Calculated properties

| formula | space group | case | theory | remark | result |
|---|---|---|---|---|---|
| amorphous Ga2O3 | - | O atom (bonded to 3 Ga; 2.89 Å from the defect) at interstitial H (charge -1; as a hydroxyl; nearest metals Ga at 2.5 Å, Ga at 2.5 Å, Ga at 2.8 Å, Ga at 3.0 Å and Ga at 3.0 Å) | LAK on r2SCAN geometries | such values missed their lab check; a learned potential made the glass; metals trap two of the electrons, and in HSE06 such forms are almost never as stable as charge +1; includes a lasting rearrangement of the glass; the sign means little, as η is near 1 | ¹⁷O quadrupole coupling constant (C_Q) 4.79 MHz |
| InGaZnO4 | P2/m, #10 | (Sn_Ga–H_i) defect complex, ordered cations, spin moment of 1 μB in the +1 charge state and 0 μB in the 0 charge state, with the 0 state in a metastable geometry | HISS | one charge is never the lowest (negative U); the pair isn't bound at some charges; one vibration describes it poorly; from an extrapolated curve; such values missed their lab check | Huang–Rhys factor on the q = 0 potential energy surface, starting from the q = +1 structure 46 |
| Co | Fm-3m, #225 | - | DFT (PBEsol) | - | atomic magnetic moment of Co 1.66 μB |
| hydroxylated (0001) surface of wurtzite ZnO with 5.6 bridging OH groups per nm² | - | surface O atom (bonded to H and Zn; accepting an H bond from O; 0.6 Å above the adsorbate-free surface's top heavy atom) beside intact adsorbed acetic acid, surface coverage 0.92 nm⁻² | PBEsol ΔSCF on r2SCAN+rVV10 geometries | the slab has an unscreened polarization field; the slab's own field lowers the top's lines by roughly 0.2 eV against the substrate's; at best metastable, as a reacted form is lower; a bond of the surface opens | O 1s XPS binding energy referred to the vacuum level of the surface before adsorption and calibrated to a single measured peak 534.34 eV; oxygen 1s core-electron binding energy shift (ΔCEBE) from the same level in the substrate 0.81 eV |
| bond scission in a free Al(SiCl3)Cl2 molecule to form AlCl2 and SiCl3 | - | - | r2SCAN-D4//ωB97X-D3(BJ) | not checked against measurements | D_0 2.73 eV |
| SiO2 on InGaZnO4 (both amorphous, model 2) | - | Ga atom (bonded to 4 O at 1.78 to 1.88 Å; 2.3 Å into the amorphous InGaZnO4 from the interface) in a stack | HSE06 hybrid DFT | one small model of the interface | Ga IAO charge (ground state) 1.08 e |
| zinc-blende GeSi | F-43m | Ni on Si's site, ordered model, neutral | PBEsol (partly with r2SCAN force constants) + T-matrix and Boltzmann transport | the same calculation in r2SCAN missed its lab check; rough, as its electronic state depends on the k-points; the real, disordered material conducts heat much less well; the force constants are rough; sensitive to a small gap between the defect's levels | lattice heat conductivity for 1 × 10¹⁷ defects per cubic centimetre at room temperature 106 W m⁻¹ K⁻¹; κph (T = 300 K, n_def = 1 × 10¹⁸ cm⁻³) 92.8 W m⁻¹ K⁻¹; κ_lat(300 K) at a defect concentration of 1×10¹⁹ cm⁻³ 59.4 W m⁻¹ K⁻¹; lattice thermal conductivity at room temperature for a defect concentration of 1 × 10²⁰ cm⁻³ 22.7 W m⁻¹ K⁻¹ |
| CHNH2 on Al/Ni-terminated NiAl(110) | - | - | optB88-vdW//rev-vdW-DF2 | the same calculation in rev-vdW-DF2 missed its lab check | ΔE_form with CH4, NH3 and H2 gases as the energy reference 1.39 eV |
| gas-phase reaction SiF2(OH)2 → SiF(OH)2 + F | - | - | r2SCAN-D4//PBE0-D3(BJ) | - | reaction enthalpy for bond cleavage at 298 K 665.2 kJ mol⁻¹ |
| H-terminated Si(110) | - | reaction PH3(g) + H* → PH2* + H2(g) (exchange with a surface group; the two bonds swap partners) at a surface Si atom, slab model with a 1.25 nm² lateral cell | ωB97M-V//r2SCAN+rVV10 with a CCSD(T) cluster correction | not checked against measurements | precursor-state adsorption energy before reaction (negative = bound) -0.17 eV; reaction energy with both reactants and products at infinite separation -0.14 eV; reaction energy from separated reactants to adsorbed products, before desorption -0.18 eV; energy cost of desorbing the gaseous product from the surface 0.04 eV |
| lone sodium atom on a free-standing one-layer 1H-NbS2 membrane with one vacant S column (two S atoms missing) | - | - | RPBE on rev-vdW-DF2 geometries | the same calculation in r2SCAN+rVV10 missed its lab check; a lower state that displaces an atom of the sheet isn't counted | −ΔE_ads at the most stable site, relative to the free atom 2.49 eV; most favourable site energy, adatom on the perfect sheet taken as zero 0.37 eV |
| *MoO(NH2)Cl4 → *MoOCl4 + *NH2 on β-Mo2N(001) (Mo/N-terminated) | - | - | optB88-vdW//rev-vdW-DF2 | the same calculation in rev-vdW-DF2 missed its lab check; the barrier may be too low, as DFT didn't follow the whole path | activation energy from the adsorbed reactant 0.40 eV |
| rhombohedral Sb2Te3 | R-3m, #166 | W_Sb, under the most favourable growth conditions for the dopant, Δμ_W = 0 eV and Δμ_Sb = -0.08 eV relative to the elemental phases | r2SCAN+rVV10 with HSE06 band edges | an unsure finite-size correction; a lower state may be missing; the defect may not keep this charge in a larger cell; not checked against measurements | E_form at the VBM (q = -1) 2.43 eV |
| InAs(110) clean surface | - | reaction Ga(CH3)3(g) → Ga(CH3)2* + CH3* (dissociative adsorption; Ga(CH3)2 goes to the As atom and CH3 to the In atom) at two bonded surface atoms (bare In and bare As), slab model with a 1.57 nm² lateral cell | transition-state theory on rev-vdW-DF2//r2SCAN+rVV10 | r2SCAN+rVV10 missed its lab check on barriers | log10 of the number of barrier crossings per second per free site from the gas at 1 Torr, 400 °C 1.7; log10 of the number of barrier crossings per second per free site from the gas at 1 Torr, 550 °C 1.4; log10 of the number of barrier crossings per second per free site from the gas at 1 Torr, 700 °C 1.2; log10 of the surface reaction rate constant in s⁻¹, starting from the adsorbed state, at 400 °C 9.2; log10 of the surface reaction rate constant in s⁻¹, starting from the adsorbed state, at 550 °C 9.8; log10 of the surface reaction rate constant in s⁻¹, starting from the adsorbed state, at 700 °C 10.3 |
| alpha-Al2O3 | - | vanadium replacing Al | r2SCAN meta-GGA | - | μ_V in the PAW sphere at defect charge state q = -1 2.62 μB |
| an isolated pair of neutral P and Ca atoms | - | lowest electronic state found, spin-unrestricted | scalar-relativistic r2SCAN | - | twice the total spin projection (2S_z) at 1 Å 1; twice the total spin projection (2S_z) at 1.1 Å 1; twice the total spin projection (2S_z) at 1.2 Å 1; twice the total spin projection (2S_z) at 1.3 Å 1; twice the total spin projection (2S_z) at 1.4 Å 1; twice the total spin projection (2S_z) at 1.5 Å 1 |
| amorphous In-Ga-Zn-O (In:Ga:Zn = 2:1:2) | - | Zn atom (bonded to 4 O; 3.51 Å from the defect) at an O vacancy holding one H (charge +1; as H on metal; the missing O was bonded to 1 In, 1 Ga and 1 Zn; nearest metals Ga at 1.6 Å, Zn at 2.0 Å, In at 2.4 Å, Zn at 3.5 Å and Zn at 3.7 Å) | HSE06 on r2SCAN geometries | such values missed their lab check; a learned potential made the glass; the sign means little, as η is near 1 | ⁶⁷Zn NQCC (C_Q) -16.1 MHz |
| the reaction Al(N(CH3)2)(Cp)* → Al(Cp)* + N(CH3)2* on Al-terminated Al3Ti(110) | - | - | harmonic transition-state theory on optB88-vdW//rev-vdW-DF2 | the same calculation in rev-vdW-DF2 missed its lab check on barriers | log10 k_fwd (s⁻¹) at 200 °C 3.4; log10 k_fwd (s⁻¹) at 300 °C 5.2; log10 k_fwd (s⁻¹) at 400 °C 6.4; log10(k_rev/s⁻¹) at 300 °C, per site at unit coverages 6.9 |
| SiCl4 on trimethylsilylated α-cristobalite SiO2(101) (2.4 OSiMe3 and 2.4 OH per nm²) | - | molecular adsorbate, areal density 0.61 nm⁻² | ωB97M-V//r2SCAN+rVV10 | not checked against measurements; distant slab atoms move, so it may depend on the cell's size; one of several forms of this termination | adsorption energy, negative when adsorption is favourable -0.44 eV |
| wurtzite AlN alloyed with B at 20.8% of the cation sites | - | unstressed, disorder represented by a single Al38B10N48 quasirandom cell | DFT (PBEsol) | - | open-circuit LA velocity along c, vL^D 11.05 km/s |
| tetragonal (P42/nmc) ZrO2 | - | clamped to the polar phase's (101) plane at -2% biaxial strain, in its own lowest orientation | r2SCAN+rVV10 | not checked against measurements | short lattice constant of the pseudocubic cell 4.960 Å; bpc (apc ≤ bpc ≤ cpc) 5.106 Å; max(apc, bpc, cpc) 5.214 Å |
| Mo3Al | Pm-3n, #223 | paired Mo and Al vacancies | RPBE + transition-state theory with r2SCAN vibrations | the same calculation in r2SCAN missed its lab check on diffusion in compounds; a lower path may exist | log10 of the defect diffusion coefficient in cm²/s at 300 °C -15.6 |
| single gas-phase pair of neutral Fe and Re atoms | - | lowest of the calculated electronic states | scalar-relativistic r2SCAN | - | energy gap between the two lowest electronic configurations found at 1.6 Å 0.64 eV; energy gap between the two lowest electronic configurations found at 1.8 Å 0.21 eV; energy gap between the two lowest electronic configurations found at 2 Å 0.23 eV |
| gas-phase ion-pair formation e⁻ + Mo(tBu)F5 → MoF5⁻ + tBu⁺ + e⁻ | - | - | ωB97M-V//ωB97X-D3(BJ) | not checked against measurements | thermodynamic threshold (T = 0 K) 4.14 eV |